DFT results

DFT-r2SCAN run on O4TiV [Cmmm, orthorhombic] finished: density of states within about 0.2 eV of the Fermi level = 0.450 states/eV per atom, spin polarisation near the Fermi level = 100 %, largest spin moment on one atom = 1.014 μB